1. IN3Rb2 [P4/mbm, No. 127]: r²SCAN+rVV10 mass density 3.68 g/cm³, formation energy ΔEcp relative to the most competing phases -12 meV/atom, cohesive energy Ec 3.66 eV per atom